Computed values

G0W0 from r2SCAN (with r2SCAN's spin-orbit coupling added) gives SiSe [Cmc2₁, no. 36] a calculated minimum direct band gap (G0W0+SOC) of 1.45 eV and a calculated minimum direct gap minus fundamental gap from G0W0 with spin-orbit coupling of 0.09 eV.
r2SCAN+rVV10 predicts that Mg₂HgCdSe₄ [P4̄m2, no. 115] has a B_0 of 52 GPa.
r2SCAN gives HfVIr [Cmcm, no. 63] (remark: the magnetic order is undecided) a maximum on-site magnetic moment of 0.46 Bohr magnetons, a saturation magnetisation μ_0M_s of 0.00 T, a magnitude of the spin polarisation P at the Fermi energy of 0.00 % and an energy gain of the FM state over the most stable alternative spin configuration of -4 meV per magnetic atom.
r2SCAN predicts that LaYTe3 [Cmcm] has a minimum anti-site pair energy of 0.70 eV.
r2SCAN+rVV10 predicts that a LaPdSb₂(201) slab [P4/nmm, no. 129] has a vacuum work function of 4.1 eV.
r2SCAN, for its lowest face predicts that ScZr2N3 [Immm] has an E_surf of 1.57 J m-2 and a work function of 2.01 eV.
r2SCAN gives Cu₁₂PdO₄(PO₄)₃ [Cm, no. 8] a calculated energy band gap of 0.0 eV.
r2SCAN (on a learned potential's structures, which DFT didn't relax again where its forces were small, with any size correction from that potential's own relaxations) predicts that LiTaO₂ [P6₃/mmc, no. 194] (ion: Cu, by: interstitial, directions: 1) has a lowest energy barrier for long-range migration of interstitial Cu of 0.101 eV.
r2SCAN+rVV10 predicts that (NF₄)(BF₄) [Pbcm, no. 57] has an enthalpy of formation of -1.6 eV per atom.
r2SCAN+rVV10 predicts that TlCaBr₃ [Pnma, no. 62] has a volume per atom of 33 Å3/atom.
r2SCAN predicts that ScCu₂In₅ [Cmcm, no. 63] has a theoretical density of 7.49 g/cc, an energy above the convex hull of competing phases of 103 meV/atom, an atomization energy per atom of 3.11 eV per atom and a DOS at the Fermi level of 0.41 per eV per atom.
r2SCAN gives Ca₃AgO₄ [Pm3̄m, no. 221] a net magnetization of 0.0 μB per atom.
r2SCAN gives spinel CoGa₂O₄ a volume per atom of 10 Å3/atom.
r2SCAN+U predicts that LaWBO₆ [P2₁, no. 4] has a net magnetization of 0.0 μB per atom.
an optimally tuned hybrid (PBE-based, with a spin-orbit correction) gives WO₃ [P2₁/c, no. 14] a calculated lowest direct band gap minus fundamental band gap from the optimally tuned hybrid of 0.00 eV.
r2SCAN+rVV10 predicts that HfCuGe₂ [P4/nmm, no. 129] has a shear modulus of 81 GPa and a Young's modulus of 202 GPa.